Calculated properties

rev-vdW-DF2//r²SCAN+rVV10 gives the reaction Ru(tmm)(CO)3 → C7H5O3Ru* + H* (by C-H scission; Ru(tmm)(CO)3 = tricarbonyl(trimethylenemethane)ruthenium) at a full inhibitor layer of (dimethylamino)trimethylsilane (bound by SiMe3(NMe2) → SiC5H14N* + ½ H2; 1.9 per nm²) on bare Ru(0001) (1.57 nm² cell) (remark: not checked against measurements; the inhibitors move aside, over an unknown barrier) a reaction energy (from the separated reactants to the adsorbed products) of -1.92 eV.